## NiCo (P-3m1)
r2SCAN results
intensity reflection coefficient at 450 nm: 68 %
intensity reflection coefficient at 550 nm: 68 %
intensity reflection coefficient at 633 nm: 69 %
intensity reflection coefficient at 650 nm: 69 %

## MgZr2Al3 (R-3m)
r2SCAN results
volume per atom: 18.5 A^3/atom